Q: What does r²SCAN+D3(BJ) give for the neutral Ar interstitial (Arᵢ) in tetragonal NbSr₂O₄ (space group I4/mmm) (35-atom cell, chemical potentials of the pure elements)?
A: The ΔEf is 2.61 eV.

Q: What does BEEF-vdW give for B-site Ga (Ga_B) (site 2 of 2) in hexagonal AlB₂P₃ (space group P6₃mc) (site fraction 1/16)?
A: The substitution energy E_sub is 0.41 eV.

Q: What does HSE give for the (112̄0) face of rhombohedral Zn₂Be₂MgS₅ (space group R3m) (slab thickness = 7.3 Å)?
A: The electron affinity χ is 2.75 eV.

Q: What does r²SCAN give for trigonal HfAgKF₆ (space group P312)?
A: The unit cell dimension a is 6.035 Å and the c lattice constant is 5.131 Å.

Task: estimate the PET-OMAD-S (machine-learned potential) result for triclinic Ga₁₀Zn₂In₃P₁₅ (space group P1) (well-separated dopants).
Answer: E(pair) − E(isolated defects) 0.415 eV

Task: estimate the r²SCAN result for the (100) face of orthorhombic ZnBeS₂ (space group Pna2₁) (slab thickness = 15.5 Å).
Answer: IP 6.46 eV

Task: estimate the PET-OMat-S (machine-learned potential) result for Ni substituting for Cu in BaCuSn (space group P63/mmc) (1 in 8).
Answer: substitution energy E_sub 0.14 eV

Task: estimate the r²SCAN result for orthorhombic Ir₃Ru₂NiBa₃As₆ (space group F222).
Answer: N(E) within ~0.4 eV of EF 0.544 states/eV per atom

Task: estimate the HSE result for the (010) surface of SrPtCuAl5 (space group Imm2) (18.2 Å film).
Answer: work function φ 3.88 eV

Task: estimate the HSE result for tetragonal ordered BaSr₀.₂₅Ca₀.₇₅Bi (space group I4̄2m).
Answer: calculated band gap Eg 0.00 eV

Q: What does r²SCAN+SOC give for In substituting for Au in PdAuO2 (space group P63/mmc) (1 in 8)?
A: The substitution energy E_sub is -1.14 eV.

Task: estimate the r²SCAN+D3(BJ) result for a two-dimensional crystal of monoclinic Sn₃V₂Se₁₀ (space group C2/m) (thickness 1 layer).
Answer: work function φ 5.77 eV

Q: What does GGA-PBEsol give for tetragonal MoTiN (space group I4₁md)?
A: The formation enthalpy is -0.98 eV atom⁻¹.

Q: What does r²SCAN give for the (001) face of tetragonal SnPbSe₂ (space group P4/nmm) (slab thickness = 12.1 Å)?
A: The IP is 3.87 eV.

Q: What does r²SCAN give for CoPt2Al (space group I4/mmm)?
A: The N(E) within ~0.4 eV of EF is 0.308 states/eV per atom, the spin polarisation in the vicinity of the Fermi level is -24.29 % and the highest spin moment of any atom is 2.014 μ_B.

Q: What does r²SCAN give for a neutral vacancy on the Ir sublattice (V_Ir) (next to 2 In and 10 Ir) in cubic InIr₇ (space group Fm3̄m) (32-atom supercell)?
A: The N(E) within ~0.4 eV of EF is 0.762 states/eV per atom.